Computed values

With rev-vdW-DF2, we obtain for MoCl on Mo(110) with 7.1 preadsorbed N atoms per nm² (A = 1.12 nm²) a shortest bond from adsorbate Mo to surface Mo of 2.67 Å and a Mo-Cl bond length within the adsorbate of 2.27 Å.